Calculated properties

Calculations on V3 W1 (#225) with r2SCAN yield a lattice parameter a of 6.058 angstrom, a mass per unit volume of 10.06 g/cm^3, a mean nearest-neighbor separation of 2.623 angstrom and a shortest interatomic distance d_min of 2.623 angstrom.

Calculations on a Ta-on-Ca substitution (TaCa) in Ca1 S2 Y1 (#166) (1-in-7 replacement) with r²SCAN+rVV10 yield a DOS within ~0.4 eV of EF of 0.306 states/eV per atom.

Calculations on the (11-20) Au1 Cu5 Sn6 surface (#148) (3.6-Å-thick slab) with r2SCAN yield a DOS within ~0.2 eV of EF of 0.561 states/eV per atom.

With r2SCAN, we obtain for the (001) surface of K5HBr4 (I4/mmm) (16.0 Å film) a surface energy σ of 0.13 J/m^2.

With SG4, we obtain for the (100) surface of LaRu2GeP (I4mm) (4.1 Å film) (remark: doubtful: it includes the strain energy of another functional's geometry) a surface energy σ of 1.96 J/m^2.

Calculations on a sheet of indium sulfide (#8) (1-layer slab) with PET-OMAD-S+D3(BJ) (machine-learned potential) yield a cleaving energy of 0.53 J/m^2.

With mBEEF, we obtain for a neutral U-on-Cd antisite in UCdO4 (Cmmm) (24-atom cell, from the pure elements) (remark: doubtful: it includes the strain energy of another functional's geometry) a formation energy of -5.55 eV.

Calculations on a P-on-Sb substitution (PSb) (site 2 of 2) in Al5 As2 Sb3 (#8) (1-in-9 replacement) with HSEsol yield a calculated largest spacing between adjacent energy levels near the Fermi level of 1.472 eV and a calculated energy of the lowest unoccupied state relative to the highest occupied state of 1.472 eV.